SnSiGe2 in Amm2
functional: HSE06
computed largest energy gap near the Fermi level: 0.516 eV
computed energy of the lowest unoccupied state relative to the highest occupied state: 0.516 eV